Computed values

RbCuS [P63/mmc], element: Cu / harmonic phonons in HSE06 (as a correction to r2SCAN's) / lowest optical phonon at Γ (negative if imaginary) by HSE06: 59 cm⁻¹ / highest phonon at Γ without the LO shift by HSE06: 225 cm⁻¹ / lowest phonon among the waves that double the cell (negative if imaginary) by HSE06: 33 cm⁻¹ / most imaginary phonon (negative, or 0 if there is none) by HSE06: 0 cm⁻¹ / top of the phonon spectrum by HSE06: 307 cm⁻¹ / mean phonon frequency by HSE06: 138 cm⁻¹
orthorhombic SrV2O4 [C222_1], element: Sr / harmonic phonons in HSE06 (with PBEsol+U's Born charges) / lowest optical phonon at Γ (negative if imaginary) by HSE06: 120 cm⁻¹ / highest phonon at Γ without the LO shift by HSE06: 675 cm⁻¹ / lowest phonon among the waves that double the cell (negative if imaginary) by HSE06: 68 cm⁻¹ / most imaginary phonon (negative, or 0 if there is none) by HSE06: 0 cm⁻¹ / top of the phonon spectrum by HSE06: 705 cm⁻¹ / mean phonon frequency by HSE06: 350 cm⁻¹